MnRuSn4 (I422) was studied in r2SCAN, where its log-log slope of magnetic moment versus volume equals 1.02 and its bulk modulus under hydrostatic loading equals 96.3 GPa. Cu3FeSe4 (P-43m) was studied in r2SCAN, where its log-log slope of magnetic moment versus volume equals 0.05 and its bulk modulus under hydrostatic loading equals 33.5 GPa. Within r2SCAN, VIr5Al4 (P4/mmm) is found to have a log-log slope of magnetic moment versus volume of 3.71 and a bulk modulus under hydrostatic loading of 251 GPa. Within r2SCAN, Y2FeIr3 (R-3m) is found to have a log-log slope of magnetic moment versus volume of 0.82 and a bulk modulus under hydrostatic loading of 178 GPa. MnTaTe4 (P-3m1) was studied in r2SCAN+rVV10, where its log-log slope of magnetic moment versus volume equals 0.43 and its bulk modulus under hydrostatic loading equals 27.0 GPa. Within r2SCAN, Mn2Zn (I4/mmm) is found to have a log-log slope of magnetic moment versus volume of 0.72 and a bulk modulus under hydrostatic loading of 79.7 GPa. Ca2MnRh4Ge3 (P-4m2) was studied in r2SCAN, where its log-log slope of magnetic moment versus volume equals 0.36 and its bulk modulus under hydrostatic loading equals 124 GPa. MnIr4Al3 (Pmmm) was studied in r2SCAN, where its log-log slope of magnetic moment versus volume equals 0.49 and its bulk modulus under hydrostatic loading equals 240 GPa.